According to MACE-MPA-0+D3(BJ) (machine-learned potential), a neutral Li vacancy in a sheet of LiH2N (48-atom cell, from the pure elements) has a formation enthalpy of 1.70 eV.
At the HSE06 hybrid DFT level, a Cu<sub>Pt</sub> (q = 0) center (6-fold site) in intermetallic Ca<sub>3</sub>Pt<sub>7</sub>Cu<sub>2</sub> (C2/m, #12) (36-atom supercell, referenced to the pure elements) (remark: doubtful: it includes the strain energy of another functional's geometry) shows a formation enthalpy of 0.51 eV.
According to DFT (PBEsol), a neutral Ag interstitial in Ag3VSe4 (P-43m) (32-atom cell, from the pure elements) has a formation enthalpy of 0.77 eV.
According to DFT-LDA, a V<sub>In</sub> (q = 0) center (site 2 of 3) in In<sub>3</sub>Ga<sub>5</sub>P<sub>7</sub>As (Cm, #8) (32-atom supercell, referenced to the pure elements) (remark: doubtful: it includes the strain energy of another functional's geometry) has a formation enthalpy of 3.96 eV.
According to HSE06 hybrid DFT, a Ti<sub>Mo</sub> (q = 0) center (site 2 of 3) in hafnium titanium molybdenum nitride Hf<sub>2</sub>TiMo<sub>3</sub>N<sub>6</sub> (P1, #1) (36-atom supercell, referenced to the pure elements) (remark: doubtful: it includes the strain energy of another functional's geometry) has a formation enthalpy of -2.27 eV.
According to DFT (PBEsol), a K<sub>i</sub> (q = 0) center in KTiF<sub>2</sub>Cl<sub>2</sub> (P4/mmm, #123) (24-atom supercell, referenced to the pure elements) has a formation enthalpy of -0.81 eV.
According to HSE06 hybrid DFT, a V<sub>O</sub> (q = 0) center (4-fold site) in Li<sub>2</sub>HfTeO<sub>6</sub> (R3, #146) (70-atom supercell, referenced to the pure elements) (remark: doubtful: it includes the strain energy of another functional's geometry) has a formation enthalpy of 3.04 eV.
At the PET-OMat-S+D3(BJ) (machine-learned potential) level, a neutral Ga vacancy in Sc5Ga2N7 (C2/m) (42-atom cell, from the pure elements) shows a formation enthalpy of 5.00 eV.